TlDyTe2 (space group R-3m)
functional: r2SCAN+rVV10
energy of formation: -1.24 eV per atom

quartz-type BAsO4 (space group P3121)
functional: r2SCAN
energy of formation: -1.79 eV per atom

yttrium nitride YN (space group P6_3/mmc)
functional: r2SCAN
energy of formation: -1.85 eV per atom
expt.: YN (fcc, Fm-3m): formation enthalpy = -1.55 eV/atom (298 K)

magnesium tantalum oxide MgTa2O6 (space group P321)
functional: r2SCAN
energy of formation: -3.12 eV per atom

MnH2S2O8 (space group P2_1/c)
functional: r2SCAN+U
energy of formation: -1.55 eV per atom
expt.: formation enthalpy = -458 kcal/mol (298 K, solution calorimetry)

ScNaP2S6 (space group Fdd2)
functional: r2SCAN
energy of formation: -1.02 eV per atom

barium indium oxide Ba4InO2 (space group Ima2)
functional: r2SCAN+rVV10
energy of formation: -1.77 eV per atom

In3GaF6 (space group Fmmm)
functional: r2SCAN
energy of formation: -2.19 eV per atom

ScCrB2O6 (space group R-3)
functional: r2SCAN+U
energy of formation: -2.95 eV per atom

SnCrGeO6 (space group P4_2nm)
functional: r2SCAN+U
energy of formation: -1.93 eV per atom

Mo2Ca3Si3O12 (space group Ia-3d)
functional: r2SCAN+U
energy of formation: -3.04 eV per atom

Nb5Pd4As4 (space group I4/m)
functional: r2SCAN
energy of formation: -0.57 eV per atom